Simulation summary

[rev-vdW-DF2//r2SCAN+rVV10] initially bare 4H-SiC(11-20), after adsorbing 14.9 Cl per nm², reaction Cl(g) → Cl(surface), 1.07 nm² cell (remark: r2SCAN+rVV10 missed its lab check on metals; a rebuilt layer, which a real surface needn't reach): cumulative average reaction energy up to this coverage, starting from zero = -3.19 eV